Simulation summary

Task: estimate the revPBE+D3(BJ) result for a neutral Hg interstitial (Hg_i) in ZnHgSeTe (R3m, #160) (28-atom cell, from the pure elements) (remark: doubtful: it includes the strain energy of another functional's geometry).
Answer: energy of formation 1.3 eV

Task: estimate the PBEsol result for a neutral Au vacancy (V_Au) in AuZn (P63/mmc, #194) (32-atom cell, Au-rich).
Answer: energy of formation 1.2 eV

Task: estimate the PBE result for a neutral O vacancy (site 1 of 2) in MgZnO2 (Cmmm) (32-atom cell, from the pure elements).
Answer: energy of formation 4.7 eV

Q: What does PBE give for a neutral Ga-on-Cd antisite (Ga_Cd) (site 2 of 2) in LiCdGa2 (P2/m, #10) (24-atom cell, from the pure elements) (remark: doubtful: it includes the strain energy of another functional's geometry)?
A: The energy of formation is 0.0 eV.

Task: estimate the PET-OMAD-S (machine-learned potential) result for a neutral Nb-on-Ta antisite (Nb_Ta) in TaNb2N3 (P-6m2, #187) (24-atom cell, from the pure elements).
Answer: energy of formation 0.0 eV

Task: estimate the LDA result for a neutral B-on-P antisite (B_P) in boron phosphide (Imm2, #44) (under -1.2% of biaxial strain in the (110) plane, 32-atom cell, P-rich) (remark: doubtful: it includes the strain energy of another functional's geometry).
Answer: energy of formation 4.2 eV

Q: What does PBE give for a neutral H interstitial in SiGe (Pm) (32-atom cell, Si-rich) (remark: doubtful: it includes the strain energy of another functional's geometry)?
A: The energy of formation is 1.6 eV.

Task: estimate the PBEsol result for neutral H at an interstitial site (H_i) in O3-sodium cobalt oxide (28-atom cell, from the pure elements).
Answer: energy of formation 1.5 eV

Task: estimate the PBE result for a neutral Ge-on-Sb antisite (Ge_Sb) (site 2 of 2) in SnGeSb4Te8 (P-1, #2) (28-atom cell, from the pure elements) (remark: doubtful: it includes the strain energy of another functional's geometry).
Answer: energy of formation -0.2 eV

Task: estimate the rev-vdW-DF2 result for a neutral Se vacancy (V_Se) in rock-salt lead(II) selenide (32-atom cell, Se-rich) (remark: doubtful).
Answer: energy of formation 2.3 eV

Q: What does PET-OMat-S+D3(BJ) (machine-learned potential) give for a neutral Mg-on-Cl antisite (Mg_Cl) (site 1 of 2) in Mg3ICl5 (P31m, #157) (27-atom cell, from the pure elements)?
A: The energy of formation is 5.2 eV.

Q: What does PBE give for a neutral Ga vacancy in zinc-blende GaSb (F-43m) (32-atom cell, Sb-rich) (remark: doubtful: it includes the strain energy of another functional's geometry)?
A: The energy of formation is 1.5 eV.

Q: What does MACE-MPA-0 (machine-learned potential) give for a neutral Sr vacancy (V_Sr) in cubic STO (Pm-3m, #221) (40-atom cell, from the pure elements)?
A: The energy of formation is 7.7 eV.

Task: estimate the r2SCAN+D4 result for a neutral Ga vacancy (V_Ga) in GaAlO3 (R32, #155) (40-atom cell, from the pure elements) (remark: doubtful: it includes the strain energy of another functional's geometry).
Answer: energy of formation 9.5 eV

Task: estimate the r2SCAN result for a neutral Sn-on-Ge antisite (Sn_Ge) (site 1 of 2) in SnGeSiN4 (Pm, #6) (28-atom cell, from the pure elements).
Answer: energy of formation 1.5 eV

Task: estimate the SevenNet-0 (machine-learned potential) result for a neutral N vacancy (site 3 of 4) in Ge3N4 (P31c) (28-atom cell, N-rich).
Answer: energy of formation 1.9 eV